{"formula": "Ce2Ni2Sn(001) surface", "sg": "#71", "case": "t_film = 3.9 Å", "xc": "DFT (r2SCAN)", "magnetization M [μ_B/atom]": 0.4}
{"formula": "Fe2AgS3(001) surface", "sg": "#14", "case": "t_film = 10.6 Å", "xc": "DFT (r2SCAN)", "magnetization M [μ_B/atom]": 0.8}
{"formula": "SrRuFeGe2(100) surface", "sg": "#119", "case": "t_film = 8.2 Å", "xc": "DFT (PBEsol)", "magnetization M [μ_B/atom]": 0.4}
{"formula": "CaIrO3(0001) surface", "sg": "#148", "case": "t_film = 14.5 Å", "xc": "DFT (PBEsol)", "magnetization M [μ_B/atom]": 0.2}
{"formula": "FePd2Ni6(100) surface", "sg": "#12", "case": "t_film = 10.2 Å", "xc": "rev-vdW-DF2", "magnetization M [μ_B/atom]": 0.8}
{"formula": "SrCrMn2F8(010) surface", "sg": "#65", "case": "t_film = 11.1 Å", "xc": "DFT-LDA", "remark": "not the ground state", "magnetization M [μ_B/atom]": 1.2}
{"formula": "Fe2Si", "sg": "#189", "xc": "r2SCAN+rVV10", "magnetization M [μ_B/atom]": 1.4}
{"formula": "PuSb(001) surface", "sg": "#225", "case": "t_film = 12.3 Å", "xc": "DFT (PBEsol)", "magnetization M [μ_B/atom]": 2.5}
{"formula": "MgIrCoAl(110) surface", "sg": "#216", "case": "t_film = 8.4 Å", "xc": "DFT (PBEsol)", "magnetization M [μ_B/atom]": 0.2}
{"formula": "V4AlSe8", "sg": "#216", "xc": "hybrid DFT (HSE06)", "magnetization M [μ_B/atom]": 0.4}
{"formula": "V4W5(100) surface", "sg": "#139", "case": "t_film = 9.2 Å", "xc": "DFT (PBEsol)", "magnetization M [μ_B/atom]": 0.4}
{"formula": "SrCoAsO6", "sg": "P312", "xc": "GAM", "magnetization M [μ_B/atom]": 0.2}